Computed values

crystal	case	method	remark	result
Al(N(CH3)2)2(Me-amd) adsorbed on Al-terminated Ni2Al3(10-11)	Me-amd: N,N'-dimethylacetamidinate	rev-vdW-DF2	this method missed its lab check	energy of adsorption (negative = exothermic) -3.20 eV; formation energy ΔE_f with respect to solid aluminum and gaseous CH4, NH3 and H2 3.51 eV
clean (001) face of HfO2 in the monoclinic phase	surface Hf atom (bonded to 6 O, and to F of the adsorbate; 1.1 Å below the adsorbate-free surface's top heavy atom) beside intact adsorbed SiF4, 0.95 nm⁻² coverage	r2SCAN ΔSCF on r2SCAN+rVV10 geometries	its lab check passed, but had no case like this; the surface is metastable, as it has a lower form; its calibration, in a metal, may not carry over; at best metastable, as a reacted form is lower; a bond of the surface opens; less sure for a transition metal in a compound	Hf 4f7/2 core ionization energy (relative to the vacuum level of the surface with no adsorbate, calibrated using one experimental peak) 22.40 eV